First-principles data

According to r²SCAN+rVV10, a film of cubic C(100) on Ru(10-11) (remark: carriers leaked into the film; this method missed its lab check) has a film k-value (static, out-of-plane) of 5.88.
At the r²SCAN with HSE06 band edges level, AuAl2 on β-Ga2O3(001) (remark: this method failed its lab check) shows a Schottky barrier to the conduction band of 0.03 eV and a Schottky barrier to the valence band of 4.16 eV.